{"formula": "beta-carborundum", "case": "Ba_{Si}, charge state +2, 4 unpaired electrons, free-carrier scattering neglected", "xc": "PBEsol (partly with r2SCAN force constants) + T-matrix and Boltzmann transport", "remark": "the same calculation in r2SCAN missed its lab check on dopants that give free carriers; the defect's scattering is probably a little low; leaves out scattering by the defect's spin or reorientation; may not be converged in the phonon mesh; rough, as it's largely extrapolated to long waves", "lattice thermal conductivity κL (300 K, 1e21 defects/cm³) [W/m·K]": 40.4}